First-principles data

1. a-SiO2 surface at a coverage of 4.1 OH/nm², band of the O-H stretch of weakly hydrogen-bonded OH bonded to Si (2 modes per cell) at the reacting site before the step O-H* + O-HfBr3* → (O)2HfBr2* + HBr (earlier: HfBr4 binds at O-H and loses Br as HBr), 1.5 nm² cell: r2SCAN+rVV10 (remark: not checked against measurements; one small patch, and a learned potential made the glass) infrared intensity (per cell, field normal to the surface) 260 km/mol
2. reaction Ru(PhEt)* + O* → Ru* + cyclo[C(CH2CH3)CH(O)CHCHCHCH]* on Ru(10-15), PhEt: ethylbenzene: harmonic transition-state theory on optB88-vdW//rev-vdW-DF2 (remark: the same calculation in rev-vdW-DF2 missed its lab check on barriers; an adsorbate's ring lies on the surface, and has nearly left its metal; the barrier may be too low, as DFT didn't follow the whole path; a much lower path may exist; only an estimate, as no saddle converged) log10 of the forward rate constant in s⁻¹ (200 °C, per site at unit coverages) -16.8, log10 of the forward rate constant in s⁻¹ (300 °C, per site at unit coverages) -11.3, log10 of the forward rate constant in s⁻¹ (400 °C, per site at unit coverages) -7.5
3. wurtzite GaN in P63mc, As on N's site next to F on N's site, charge +1, spin 1/2, about C1 symmetry, nucleus: Ga with 4 N at 1.94 to 1.96 Å, 3.15 Å from the atom with the most spin: r2SCAN on HSE06 geometries (remark: this charge is never the stable one) quadrupole coupling eQVzz/h of ⁶⁹Ga 5.38 MHz, net spin on the atom (in its Voronoi cell) 0.007 electrons
4. a-Al2O3/a-InGaZnO4 stack, O atom (bonded to 1 H at 0.99 Å and 2 Al at 1.77 to 1.99 Å; bonded to the added H; 4.1 Å into the amorphous Al2O3 from the interface) at an O vacancy with added H (charge +3; 3.4 Å into the amorphous Al2O3 from the interface) in a stack: r2SCAN ΔSCF on HSE06 geometries (remark: atoms' shifts narrowly missed their lab check; one small model of the interface; includes a wider rearrangement of the stack; atoms move off their sites; the passivant doesn't stay bonded at the defect) core-level O 1s binding-energy shift (relative to the mean line inside the amorphous Al2O3 without the defect) 1.50 eV
5. α-In2Se3-type Ga2Se2Te QL, atomic order Se-Ga-Se-Ga-Te (bottom first), the polar form is the one with its fourfold metal below, in a form with both metals fourfold, on its own relaxed lattice: r2SCAN+rVV10 (remark: not checked against measurements; the gap closes away from the polar form, so it's sensitive to the k-mesh) energy relative to the polar form -38.17 meV per 5-atom cell
6. (CH3)3CNH2 adsorbed on Ir(111) precovered with 1.9 hfac per nm², 1.61 nm² cell, hfac: hexafluoroacetylacetonate: rev-vdW-DF2 (remark: this method missed its lab check on clean surfaces; the clean surface's cell may differ in width) change in adsorption energy from the clean surface (positive if weaker) -0.38 eV
7. the reaction RuF5* + AlCl3* → AlCl3F* + RuF4* on Al/Ru-terminated RuAl(110): rev-vdW-DF2 (remark: this method puts whole depositions too far uphill) reaction energy (each species adsorbed separately) -1.27 eV
8. decomposition SiBr3CH3* → SiBr3* + CH3* on Si/Ti-terminated C54-structured TiSi2(131) (axes a < b < c): harmonic transition-state theory on optB88-vdW//rev-vdW-DF2 (remark: the same calculation in rev-vdW-DF2 missed its lab check on barriers; only an estimate, as no saddle converged; further bonds break past the saddle) log10 of the forward rate constant in s⁻¹ (200 °C) 6.7, log10 of the forward rate constant in s⁻¹ (300 °C) 7.6, log10 of the forward rate constant in s⁻¹ (400 °C) 8.3, log10 of the backward rate constant in s⁻¹ (300 °C, per site at unit coverages) -2.2, log10 of the reaction probability per collision from the gas (300 °C) 0.0
9. Sb_i in amorphous Ta36Si14N50, relaxed from the largest voids, mean over sites: RPBE on r2SCAN geometries (remark: the same calculation in r2SCAN missed its lab check; a learned potential made the glass; the glass settled further at some sites; an estimate, as the glass settled further at some sites; other atoms move most in some hops; single hops understate the barrier to diffusion) solution energy at the easiest hop's saddle (against bulk Sb) 3.99 eV
10. amorphous In-Ga-Zn oxide (In:Ga:Zn = 10:1:1), O atom (bonded to 4 In; 3.99 Å from the defect) at an O vacancy (charge +2; the missing O was bonded to 4 In; nearest metals In at 2.1 Å, In at 2.2 Å, In at 2.5 Å, In at 2.7 Å and In at 3.0 Å): r2SCAN (remark: not checked against measurements; a learned potential made the glass; includes a lasting rearrangement of the glass; without the cell's charged background, about 0.2 eV higher per unit of positive charge; with the core hole its sign may differ) initial-state O 1s binding-energy shift (relative to its element's mean in the defect-free film) -0.33 eV, initial-state O 1s binding-energy shift (relative to the same atom without the defect) 0.08 eV
11. HfSiO4 (amorphous), reaction Si-O + HCl → Si-Cl + H-O of one molecule with one Si-O bond, lowest found in a search over such bonds: PBE0-D3(BJ) on r2SCAN+rVV10 geometries (remark: barely checked against measurements; a learned potential made the glass; probably about 0.2 eV too low, to judge by coupled cluster on molecules; the search is unsure in glasses with a metal; the molecule may have easier ways to react; may be too high, as the bonds picked for it gave no value; the attacked bond doesn't fully break) transition-state energy (relative to the free gas and the empty glass) 1.76 eV
12. diamond (C), S–N defect pair (S_{C}–N_{C}), in its lowest form at each charge: r2SCAN lowest principal value of the elastic dipole (positive if it expands the crystal) (charge +1, Fermi level at the valence band top) 16.3 eV, middle principal value of the elastic dipole (positive if it expands the crystal) (charge +1, Fermi level at the valence band top) 16.3 eV, highest principal value of the elastic dipole (positive if it expands the crystal) (charge +1, Fermi level at the valence band top) 48.1 eV
13. unpassivated (110) face of rutile-structured SnO2, ordered monolayer of the carboxylic acid C8H8O2 (R-COOH → RCOO* + H*, R = benzyl, H* on a surface anion), 3.11 molecules per nm², 2 per cell: rev-vdW-DF2 (remark: this kind of calculation missed its lab check; sensitive to the slab's thickness) monolayer thickness (from the uncoated surface's top atom to the molecules', not counting H) 5.1 Å
14. Al diffusion along the coincidence-site-lattice interface between Cu(111) and Ti(0001), matched at 4:3 surface cells, rotated by 30°, Ti strained by -0.6% and -0.6%: r2SCAN (remark: this method missed its lab check; an idealized interface) energy of the substitutional Al above the most stable state of Al there 0.00 eV, energy of the pair of substitutional Al and a vacancy on Cu sites above the most stable state of Al there 0.60 eV
15. HfZrO4 in Pc, S on O's site, on the O site with 2 Hf + 1 Zr neighbours at a mean 2.11 Å, net spin 0 μB at charge +2 and 1 μB at charge +1, in a metastable form at charge +1: r2SCAN (remark: one charge is never the lowest (negative U); the carrier changes its orbital on the way; one vibration describes it poorly; the host also self-traps holes; such barriers missed their lab check, and real ones can be far lower) classical capture barrier from the configuration-coordinate curves (hole capture at charge +1) 0.14 eV, Marcus capture barrier (hole capture at charge +1) 0.09 eV
16. α-Al2O3 in R-3c, Fe on Al's site, charge +1, 2 unpaired electrons: r2SCAN + T-matrix (remark: not checked against measurements; the defect's scattering is probably a little low; a charged defect's resonance can depend on the cell's size; leaves out scattering by the defect's spin or reorientation; the change in the bonds probably reaches beyond the atoms calculated) lowest resonant phonon-scattering frequency (sharp or broad, from the scattering phase shifts) 9.1 THz
17. formation of Sn(GeH2CH3)(CH3)3 from Sn(CH3)4 and GeH2 via gas-phase insertion: transition-state theory with Eckart tunneling on ωB97M-V//ωB97X-D3(BJ) (remark: this method missed its lab check on rates; may be far slower at low pressure) log10 of the rate constant in cm³ molecule⁻¹ s⁻¹ (100 °C, high-pressure limit) -16.2, log10 of the rate constant in cm³ molecule⁻¹ s⁻¹ (200 °C, high-pressure limit) -15.6, log10 of the rate constant in cm³ molecule⁻¹ s⁻¹ (300 °C, high-pressure limit) -15.2, log10 of the rate constant in cm³ molecule⁻¹ s⁻¹ (400 °C, high-pressure limit) -14.9
18. N out-diffusion at Sc-terminated ScSi(010), axes c < a < b, 1.7 N atoms/nm², from its most stable site up to 2.15 Å deep to that on the surface: r2SCAN+rVV10 + harmonic transition-state theory on rescaled rev-vdW-DF2 geometries and vibrations (remark: not checked against measurements) log10 of the rate constant in s⁻¹ (200 °C) -1.0, log10 of the rate constant in s⁻¹ (300 °C) 1.5, log10 of the rate constant in s⁻¹ (400 °C) 3.2
19. hydroxylated (-111) surface of monoclinic ZrO2 with 4.5 bridging OH groups per nm², C atom (bonded to H, O and C, and to O of the surface) of intact adsorbed MeCHO, coverage 0.75 per nm²: r2SCAN ΔSCF on r2SCAN+rVV10 geometries (remark: not checked against measurements; a bond of the surface opens) core-level C 1s binding-energy shift (relative to C bonded to H, O and C in gaseous MeCHO) -1.56 eV, initial-state part of the C 1s shift (relative to C bonded to H, O and C in gaseous MeCHO) 0.36 eV, final-state (screening) part of the C 1s shift (relative to C bonded to H, O and C in gaseous MeCHO) -1.92 eV
20. (2×1)-reconstructed Si0.5Ge0.5(100) with each dimer atom capped by a single H, F atom (bonded to Si of the surface; F-surface Si 1.62 Å; one of 2 alike) of reacted ClF3 (split into Cl (on Si) and 3 × F (on Si)), coverage 0.82 per nm²: r2SCAN ΔSCF on r2SCAN+rVV10 geometries (remark: not checked against measurements; one random arrangement of the alloy; other products may be lower) core-level F 1s binding-energy shift (relative to F bonded to Cl in gaseous ClF3, a mean over 3 such atoms) -2.97 eV, initial-state part of the F 1s shift (relative to F bonded to Cl in gaseous ClF3, a mean over 3 such atoms) -1.45 eV, final-state (screening) part of the F 1s shift (relative to F bonded to Cl in gaseous ClF3, a mean over 3 such atoms) -1.52 eV
21. amorphous indium-gallium oxide (1:2 In:Ga), O atom (bonded to 3 Ga; 2.58 Å from the defect) at an O vacancy (charge +2; the missing O was bonded to 1 In and 2 Ga; nearest metals In at 2.1 Å, Ga at 2.2 Å, Ga at 2.4 Å, Ga at 3.0 Å and Ga at 3.7 Å): r2SCAN (remark: not checked against measurements; a learned potential made the glass; includes a lasting rearrangement of the glass; without the cell's charged background, about 0.2 eV higher per unit of positive charge; with the core hole its sign may differ) initial-state O 1s binding-energy shift (relative to its element's mean in the defect-free film) 0.74 eV, initial-state O 1s binding-energy shift (relative to the same atom without the defect) 0.87 eV
22. Zr(NMe2)4 adsorbed on bare MgO(100), coverage 0.71 per nm², intact: rev-vdW-DF2//r2SCAN+rVV10 (remark: not checked against measurements) adsorption energy (negative if bound) -1.46 eV
23. the reaction WF6* → WF5* + F* on Si-terminated tetragonal WSi2(112) precovered with 3.2 N(CH3)2 per nm², 1.24 nm² cell: harmonic transition-state theory on optB88-vdW//rev-vdW-DF2 (remark: the same calculation in rev-vdW-DF2 missed its lab check on clean surfaces' barriers; may be too fast, as any rise to the separated fragments isn't counted) log10 of the forward rate constant in s⁻¹ (200 °C) 8.9, log10 of the forward rate constant in s⁻¹ (300 °C) 9.4, log10 of the forward rate constant in s⁻¹ (400 °C) 9.8
24. monoclinic HfO2 in P21/c, #14, N–Ti defect pair (N_{i}–Ti_{Hf}), net spin 1 μB at charge -2 and 0 μB at charge -3, in a metastable form at charge -2: DD-r2SCAN (remark: one charge is never the lowest (negative U); the same atoms are lower as another defect) transition level above valence band (-2/-3) 3.37 eV, transition level below conduction band (-2/-3) 3.21 eV
25. cleavage of the Si-H bond of SiH(GeH3)2-H (a cluster model of SiGe) by OH⁻ with N(CH3)4⁺ in aqueous solution, 3 further explicit waters, etchant at 1 mol/L, its parts already together, associative path: r2SCAN-D4/SMD//B3LYP-D4 (remark: this method missed its lab check) Gibbs energy of the reactant complex relative to the separated reactants (25 °C) 27.4 kJ/mol, Gibbs energy of the first transition state relative to the separated reactants (Si-O forms, 25 °C) 48.9 kJ/mol, Gibbs energy of the first intermediate relative to the separated reactants (adduct, 25 °C) 23.5 kJ/mol, Gibbs energy of the second intermediate relative to the separated reactants (with the bond broken and a new group on the center, 25 °C) 46.2 kJ/mol, Gibbs energy of the product complex relative to the separated reactants (25 °C) -60.7 kJ/mol
26. Sc at the coincidence-site interface formed by joining Cu(111) to Ru(0001), substituting for Cu 3.2 Å from the interface plane, one solute atom per 0.72 nm², matched at 13:12 surface cells, rotated by 16.1°, Ru strained by -2.7% and -2.7%: r2SCAN (remark: not checked against measurements; an idealized interface, with no sites tried inside the Ru) segregation energy from a substitutional site in bulk Cu (negative if bound) -0.13 eV
27. cyclopentadienyl detachment step on Al–Ir-terminated IrAl(110) (Al(N(CH3)2)2(Cp)* → Al(N(CH3)2)2* + (Cp)*): harmonic transition-state theory on RPBE//rev-vdW-DF2 (remark: an adsorbate's ring lies on the surface, and has nearly left its metal; the barrier may be too low, as DFT didn't follow the whole path) log10 of the forward rate constant in s⁻¹ (200 °C) 8.9, log10 of the forward rate constant in s⁻¹ (300 °C) 9.7, log10 of the forward rate constant in s⁻¹ (400 °C) 10.3
28. 2-atom indium cluster supported on the bare (10-10) surface of wurtzite ZnO, lowest form found, unreacted with the surface: HSE06+D3(BJ)//r2SCAN+rVV10 (remark: the same calculation in r2SCAN+rVV10 missed its lab check) binding energy per atom against free atoms (positive if bound) 2.13 eV
29. SiH4/Si-covered δ-Ni2Si(100) (b < a < c, Ni-terminated, 13.4 Si/nm²), 1.05 nm² cell: rev-vdW-DF2 (remark: this method missed its lab check on clean surfaces) adsorption energy (negative if bound) -0.29 eV
30. antipolar orthorhombic (Pbca) ZrO2 with N on 3.12% of the anion sites and compensating vacancies on 1.56% of the O sites, clamped to the polar phase's (001) plane at 0% biaxial strain, in its own lowest orientation, Zr32O61N2 cell: r2SCAN (remark: not checked against measurements) energy relative to the polar Pca21 film -6.1 meV per formula unit
31. CH3NH on the Mo/Si-terminated (110) surface of tetragonal MoSi2: optB88-vdW//rev-vdW-DF2 (remark: the same calculation in rev-vdW-DF2 missed its lab check) formation energy (against CH4(g), NH3(g) and H2(g)) 0.00 eV
32. amorphous In-Ga oxide (In:Ga = 3:1), In atom (neighbours O at 2.06, 2.10, 2.18 and 2.29 Å; H at 1.74 Å; nearest metal In at 3.20 Å; 1.74 Å from the defect) at an O vacancy holding one H (charge -1; as H on metal; the missing O was bonded to 4 In; nearest metals In at 1.7 Å, In at 2.3 Å, In at 2.4 Å, In at 2.7 Å and In at 3.2 Å): r2SCAN (remark: not checked against measurements; a learned potential made the glass; it may ionize in a larger cell; metals trap two of the electrons, and in HSE06 such forms are almost never as stable as charge +1; without the cell's charged background, about 0.2 eV higher per unit of positive charge; with the core hole its sign may differ) initial-state In 1s binding-energy shift (relative to its element's mean in the defect-free film) -0.29 eV, initial-state In 1s binding-energy shift (relative to the same atom without the defect) -0.69 eV